Simulation summary

Within DFT (r2SCAN), the dilute limit of Te doping in epsilon-Fe2N-type W2C (remark: it replaces W) is found to have a heat of solution at saturation of 5.41 eV and a change of volume of 9.3 Å³ per solute atom.